| Crystal | Symmetry | Theory | Result |
|---|---|---|---|
| Fe2CrSi | Fm-3m | DFT (r2SCAN) | bulk elastic modulus 258 GPa |
| AgAu5Si | P4/mmm | DFT (r2SCAN) | real permittivity ε′ at 633 nm -18; imaginary dielectric function ε2(633 nm) 12 |
| BaPdAgAu | R3m | DFT (r2SCAN) | CIELAB lightness 72; CIELAB a* (+ red, − green) 3; b* 1; C*ab 3 |
| Ti2PtAl | F-43m | DFT (r2SCAN) | DOS at EF with SOC 0.13 per eV per atom; cohesive energy Ec including the spin-orbit interaction 5.31 eV atom⁻¹ |